Formula	Symmetry	Case	Theory	Remark	Result
tetragonal Pt2Si (diplatinum silicide)	#139	freestanding 1.65 nm thick membrane with (101) surface orientation, made, 15 atomic layers, Pt termination top and bottom, bulk-truncated d12(Pt–Si) = 0.82 Å	RPBE on rescaled r2SCAN geometries	this method missed its lab check on elements' work functions	work function Φ 4.84 eV
pristine Co(0001)	-	surface Co atom (bonded to 9 Co, and to C and Al of the adsorbate; 0.1 Å above the adsorbate-free surface's top heavy atom) beside intact adsorbed AlEt3, adsorbed at a surface density of 1.19 × 10¹⁴ per cm²	r2SCAN ΔSCF on r2SCAN+rVV10 geometries	its lab check passed, but had no case like this; partly dissociated, with a bond stretched by over 18%; at best metastable, as a reacted form is lower; about the mean of a spin-split line	XPS chemical shift of Co 2p3/2 from the substrate component -0.01 eV; initial-state part of BE(Co 2p3/2) − BE(substrate Co 2p3/2) -0.16 eV; final-state contribution to the Co 2p3/2 core-level shift relative to the substrate peak 0.15 eV
Mo	Im-3m	Cd migration by the vacancy mechanism, on Mo's site, paired with a vacancy of Mo	RPBE on r2SCAN geometries	not checked against measurements	migration barrier in all three dimensions 1.33 eV; highest saddle-point energy for solute jumps, relative to the most stable solute–vacancy pair 0.41 eV; impurity–vacancy binding energy (positive if attractive) 0.51 eV
gaseous Mo(O2CH)3	-	name: tris(formato)molybdenum	binary-encounter-Bethe (BEB) theory on G0W0 levels//ωB97X-D3(BJ)	not checked against measurements	Maxwellian electron-impact ionization rate coefficient at Te = 2 eV 3.7e-16 m³/s; Maxwellian electron-impact ionization rate coefficient at Te = 3 eV 3.1e-15 m³/s; Maxwellian electron-impact ionization rate coefficient at Te = 5 eV 2.1e-14 m³/s; Maxwellian electron-impact ionization rate coefficient at Te = 10 eV 1.2e-13 m³/s
wurtzite gallium nitride	-	defect pair of silicon at the gallium position and manganese at the gallium position (Si_Ga–Mn_Ga), charge 0, spin 5/2, about Cs symmetry, nucleus: Ga with 4 N at 1.91 to 1.97 Å, 3.19 Å from the atom with the most spin, mean of 2 alike	DD-PBE0 on HSE06 geometries	the isotropic part lacks core polarization	A_iso(⁶⁹Ga) 8.44 MHz; Ga-69 dipolar hyperfine constant A_dip (A∥ = A_iso + 2A_dip) 0.64 MHz
HfO2(001) (monoclinic, aminated, 3.8 bridging NH2 + 3.8 bridging OH per nm²)	-	surface Hf atom (bonded to 6 O, and to O of the adsorbate; 1.6 Å below the adsorbate-free surface's top heavy atom) beside reacted HCOOH (split into CHO2 (on Hf) and H (on N)), adsorbed at a surface density of 0.95 × 10¹⁴ per cm²	PBEsol ΔSCF on r2SCAN+rVV10 geometries	its lab check passed, but had no case like this; the surface is metastable, as it has a lower form; other products may be lower; less sure for a transition metal in a compound	XPS chemical shift of Hf 4f7/2 from the substrate component 0.10 eV
amorphous In-Ga-Zn oxide (In:Ga:Zn = 3:2:1)	-	defect-free, quenched sample 7	HSE06 ΔSCF on r2SCAN geometries	such values missed their lab check; a learned potential made the glass	change in the average core-level separation Eb(O 1s) − Eb(In 3d) compared with the In2O3 crystal -0.02 eV; shift in the mean binding-energy separation (O 1s minus Ga 2p) with respect to crystalline β-Ga2O3 -0.35 eV; change in the average core-level separation Eb(O 1s) − Eb(Zn 2p) compared with the ZnO crystal -0.21 eV
reaction Ru(dmbd)(CO)3* → Ru(CH3C(CH)C(CH2)CH3)(CO)3* + H* on Ru(10-15)	-	dmbd: 2,3-dimethylbutadiene	r2SCAN+rVV10//rev-vdW-DF2	the same calculation in rev-vdW-DF2 missed its lab check; it probably has a faster way to split	energy barrier for the surface reaction from the adsorbed initial state 0.62 eV; transition-state energy relative to the gas-phase reactant -4.98 eV
a-Si3N4 with 4.3 NH2/nm² and 4.3 NH/nm²	-	etch step (*N)2SiF2 + HF(g) + NH3(g) → (*N)SiF3 + *NH + NH3(g) (HF breaking the Si-N back bond, with NH3 as the proton's relay; once the site has reacted with 1 HF), Si site with initial bond lengths Si-F 1.59, 1.60 Å and Si-N 1.71, 1.73 Å, breaking the 1.71 Å bond, 1.16 nm² cell	RPBE//r2SCAN+rVV10	not checked against measurements; a better way to the gas may need less; its edge-sharing tetrahedra may be unusually reactive; one patch of a glass that a learned potential made; one site of one small amorphous model; the surface is metastable, as it has a lower form	desorption energy E_des of the volatile product -0.03 eV
amorphous oxide of Ga and Zn in the atomic ratio 5:1	-	Ga atom (bonded to 4 O; 3.97 Å from the defect) at interstitial H (charge -1; as H on metal; nearest metals Ga at 1.6 Å, Ga at 2.7 Å, Ga at 3.2 Å, Ga at 3.2 Å and Zn at 3.4 Å)	DFT (r2SCAN)	not checked against measurements; a learned potential made the glass; usually not the lowest form at this charge; includes a lasting rearrangement of the glass; without the cell's charged background, about 0.2 eV higher per unit of positive charge; with the core hole its sign may differ	Ga 1s XPS binding energy shift (initial-state approximation) referenced to the mean of all Ga sites in the defect-free film -0.07 eV; initial-state Ga 1s core-level binding energy shift relative to the same atom in the defect-free structure -0.13 eV
conversion of Ta(CH3O)2(NH2)* to Ta(CH3OH)(CH3O)(NH)* on N-terminated ε-TaN(10-11)	-	-	harmonic transition-state theory on r2SCAN+rVV10//rev-vdW-DF2	the same calculation in rev-vdW-DF2 missed its lab check on barriers	lg(k_fwd/s⁻¹) at 200 °C -2.0; lg(k_fwd/s⁻¹) at 300 °C 0.5; lg(k_fwd/s⁻¹) at 400 °C 2.3; decadic logarithm of the backward rate coefficient in s⁻¹ at 300 °C 7.7
amorphous oxide of Ga and Zn in the atomic ratio 1:2	-	O atom (bonded to 4 Zn; 3.81 Å from the defect) at an O vacancy (charge +2; the missing O was bonded to 1 Ga and 3 Zn; nearest metals Zn at 2.5 Å, Zn at 2.7 Å, Zn at 2.8 Å, Zn at 2.9 Å and Ga at 3.0 Å)	DFT (r2SCAN)	such values missed their lab check; a learned potential made the glass; includes a lasting rearrangement of the glass	¹⁷O C_Q -1.92 MHz; asymmetry ηQ of the quadrupole coupling tensor 0.01
Ni(CO)4 adsorbed on a silicon-terminated NiSi2(111) slab precovered with 5.2 hydrogen atoms per nm²	-	periodic surface cell of 1.15 square nanometres	rev-vdW-DF2	an adsorbed state may be short-lived	length of the Ni–C bond in the adsorbed state 1.81 Å; length of the C–O bond in the adsorbed state 1.15 Å
Cu Σ5 (001) twist GB (fcc) with P	-	Cu substitutional site, 1.1 Å off the boundary plane, 1 solute/0.64 nm²	DFT (r2SCAN)	this method missed its lab check	dopant or impurity segregation energy, bulk Cu substitutional site as zero (negative if trapped) -0.50 eV
cubic LiAl (lithium aluminide)	#227	rearranged defect that replaces one Al with C	PBEsol + defect scattering theory	not checked against measurements; may depend on the cell's size	residual resistivity increase per at.% of defects, dilute limit 172 μΩ cm per at.%
bare Ni(111) surface	-	band of the Ni-O stretch of O bonded to Mo and Ni (2 modes per cell) at the reacting site after the step MoO2Cl2 → MoO2Cl* + Cl*, slab model with a cell area of 0.8 nm²	r2SCAN+rVV10	such values missed their lab check in r2SCAN+rVV10; the product may have lower forms	minimum harmonic wavenumber among the band's modes 325 cm⁻¹; highest harmonic frequency in the band 358 cm⁻¹
the reaction Ru(dmbd)(CO)3* → Ru(dmbd)(CO)2* + CO* on Al-terminated RuAl(100) precovered with 1.9 CH3CH(CH2)CH3 per nm²	-	1.61 nm² cell, dmbd: 2,3-dimethylbutadiene	harmonic transition-state theory on optB88-vdW//rev-vdW-DF2	the same calculation in rev-vdW-DF2 missed its lab check on clean surfaces' barriers; the saddle has no imaginary mode on a rigid slab; may be too fast, as any rise to the separated fragments isn't counted	lg(k_fwd/s⁻¹) at 200 °C 6.4; lg(k_fwd/s⁻¹) at 300 °C 7.5; lg(k_fwd/s⁻¹) at 400 °C 8.3
adsorbate-free, TiO2-terminated (001) slab of tetragonal SrTiO3	-	etch step CHF3(g) → CHF2 (on 1 O and 1 Ti) + F (on 1 Ti) (CHF3 breaking its C-F bond), in-plane supercell area: 1.21 nm2	ωB97M-V//r2SCAN+rVV10	not checked against measurements	ΔE_ads before reaction (negative if bound) -0.65 eV; product energy with respect to the separated reactants -2.43 eV
4H-SiC(0001) with a monolayer of H (one on each outermost Si atom)	-	etch step (*C)3SiH + H2O2(g) → (*C)2SiH(OH) + *C(OH) (H2O2 breaking the Si-C back bond), lateral cell size: 0.98 nm²	HSE06-D3(BJ)//r2SCAN+rVV10	r2SCAN+rVV10 missed its lab check on barriers; a higher saddle may lie on the way; a lower path may exist; a structure isn't fully relaxed; on the hexagonally stacked one of this polytype's two terraces; other bonds change too; the saddle covers only part of the step; the saddle may be that of another motion	energy barrier measured from an intermediate state 5.75 eV; saddle-point energy relative to the separated-reactant asymptote 1.29 eV; reverse barrier from an intermediate 6.08 eV
orthorhombic ordered Mg0.5Zn0.5O	#26	interstitial aluminum (Al_i), ordered alloy	hybrid DFT (HSE06)	a lower state may be missing; the host's gap may be too narrow; this method missed its lab check	transition level (+3/+1) above Ev 3.23 eV; transition level (+3/+1) below Ec 0.63 eV
2H-molybdenum disulfide	-	defect pair of rhenium at the molybdenum position and carbon at the sulfur position (Re_Mo–C_S), polytype 2H, measured unit-cell dimensions, charge q = +1	DFT (r2SCAN)	such values missed their lab check, which had only other elements	defect-induced change in the 2p binding energy of one sulfur atom 2.3 Å from the center of the defect (initial-state model, relative to the perfect crystal) 0.69 eV; initial-state contribution to the Mo 3d XPS binding-energy shift from the pristine crystal, averaged over 2 atoms 2.4 Å from the defect centre 0.29 eV; initial-state contribution to the S 2p XPS binding-energy shift from the pristine crystal, averaged over 2 atoms 2.6 Å from the defect centre 0.60 eV; initial-state contribution to the S 2p XPS binding-energy shift from the pristine crystal, averaged over 2 atoms 3.1 Å from the defect centre 0.59 eV; initial-state contribution to the Mo 3d XPS binding-energy shift from the pristine crystal, averaged over 2 atoms 3.3 Å from the defect centre 0.40 eV; defect-induced change in the 2p binding energy of one sulfur atom 3.5 Å from the center of the defect (initial-state model, relative to the perfect crystal) 0.34 eV
amorphous oxide of In and Zn in the atomic ratio 1:3	-	Zn atom (bonded to 4 O; 2.40 Å from the defect) at interstitial H (charge +1; as a hydroxyl; nearest metals Zn at 2.3 Å, Zn at 2.4 Å, Zn at 2.5 Å, Zn at 2.8 Å and In at 3.3 Å)	LAK on r2SCAN geometries	such values missed their lab check; a learned potential made the glass; includes a lasting rearrangement of the glass	⁶⁷Zn NMR quadrupolar coupling parameter C_Q -21.1 MHz
cubic GaSb (gallium antimonide)	#216	Mg substituting for Ga at the Sb core of a 30° Shockley partial, Burgers vector 1/6⟨112⟩, line along ⟨110⟩, glide plane (111), core structure: glide set, with its core atoms paired along the line, one defect per 17.3 Å of line	DFT (r2SCAN)	this method missed its lab check in Si; includes the potential of a charged line, which depends on the cell	Eb to the dislocation (q = -1, Eb > 0 attractive) 0.46 eV
cubic OsAl	#221	free-standing [100] nanowire (d = 1.17 nm), wire stoichiometry Al12Os12, 24 atoms in the 1D unit cell	RPBE on rescaled r2SCAN geometries	functionals differ widely on its moments	g(EF), electronic density of states per atom at the Fermi level 0.988 states/(eV atom)